DFT results

AcPd₂In (Pnma)
functional: DFT-r2SCAN
net magnetization: 0.0 μB/atom

KRaAs (F-43m)
functional: r²SCAN+rVV10
net magnetization: 0.0 μB/atom

Cs₆LaSc(AsO₄)₄ (P3̄m1)
functional: DFT-r2SCAN
net magnetization: 0.0 μB/atom

Ca₅Pd₂Ge (I4/mcm)
functional: DFT-r2SCAN
remark: the magnetic order is undecided
net magnetization: 0.1 μB/atom

CsLaRh₄As₄ (P4mm)
functional: r²SCAN+rVV10
remark: the magnetic order is undecided
net magnetization: 0.1 μB/atom

C14 CeOs₂
functional: DFT-PBE
net magnetization: 0.0 μB/atom

Zn3(PO4)2 (P21/c)
functional: DFT-r2SCAN
net magnetization: 0.0 μB/atom

BaRh₂B₂ (I4/mmm)
functional: r²SCAN+rVV10
net magnetization: 0.0 μB/atom

Sr3AsN (Pm-3m)
functional: r²SCAN+rVV10
net magnetization: 0.0 μB/atom

BaLu4In5 (P4/mmm)
functional: DFT-PBE
net magnetization: 0.0 μB/atom

BaSnF₄ (barium tin tetrafluoride) (P4/nmm)
functional: r²SCAN+rVV10
net magnetization: 0.0 μB/atom

NaSbTeO6 (Imma)
functional: DFT-r2SCAN
net magnetization: 0.0 μB/atom

ZnCr₂O₇ (zinc bichromate) (C2)
functional: r²SCAN+U
net magnetization: 0.0 μB/atom

KNi₂Cu₂Sn₂ (R3̄m)
functional: DFT-r2SCAN
remark: the magnetic order is undecided
net magnetization: 0.1 μB/atom

VNiB (Cmcm)
functional: DFT-r2SCAN
net magnetization: 0.0 μB/atom

PaZrSb (I4/mmm)
functional: r²SCAN+rVV10
net magnetization: 0.0 μB/atom

L12 YIn₃
functional: DFT-PBE
net magnetization: 0.0 μB/atom

NaCl-type calcium monoselenide
functional: r²SCAN+rVV10
net magnetization: 0.0 μB/atom

Li2ZrN2 (P-3m1)
functional: r²SCAN+rVV10
net magnetization: 0.0 μB/atom

TlZnBr₃ (P2₁2₁2₁)
functional: r²SCAN+rVV10
net magnetization: 0.0 μB/atom

GaCl (gallium(I) chloride) (Cmcm)
functional: r²SCAN+rVV10
net magnetization: 0.0 μB/atom

NaBS₂ (sodium metathioborate) (R3̄c)
functional: DFT-r2SCAN
net magnetization: 0.0 μB/atom

K₃BiS₃ (P2₁3)
functional: r²SCAN+rVV10
net magnetization: 0.0 μB/atom

KZrSe2F (P21/m)
functional: r²SCAN+rVV10
net magnetization: 0.0 μB/atom

PaAsO (P4/nmm)
functional: DFT-r2SCAN
net magnetization: 0.0 μB/atom

Tb2Ni2In (Cmmm)
functional: DFT-r2SCAN
remark: 4f moments left out
net magnetization: 0.0 μB/atom

Sr2IrTaO6 (C2/m)
functional: DFT-r2SCAN
net magnetization: 0.0 μB/atom

ZrS₃ (zirconium trisulphide) (P2₁/m)
functional: r²SCAN+rVV10
net magnetization: 0.0 μB/atom

α-stannous selenide
functional: r²SCAN+rVV10
net magnetization: 0.0 μB/atom

LiBaRh4 (P-6m2)
functional: DFT-r2SCAN
net magnetization: 0.0 μB/atom

Pt₂B (P6₃/mmc)
functional: r²SCAN+rVV10
net magnetization: 0.0 μB/atom

La₂TeI₂ (R3̄m)
functional: r²SCAN+rVV10
net magnetization: 0.0 μB/atom